V_O+N near the SiO₂/4H-SiC polar-face interfaces, 0.9 Å into the amorphous SiO2 from interface 1, the Si face, (0001), of 4H-SiC against SiO2 by TASK (remark: one site in one model; shallow levels aren't counted) => favoured charge state with the Fermi energy at the 4H-SiC VBM 0.00 e, stable charge state at the CBM of 4H-SiC -1 e